Computed values

When Pb2Cd2S3Te in Cm is calculated with DFT (r2SCAN) (remark: doubtful: this method may have relaxed the cell to another structure than the given one; without LO-TO splitting), the highest phonon wavenumber at q = 0 (without LO–TO splitting) is 232 cm-1.